1. sodium lead neptunium selenide Na3Pb2NpSe6 [C2/m, no. 12]: r2SCAN+rVV10 N(E_F) with SOC 0.33 per eV per atom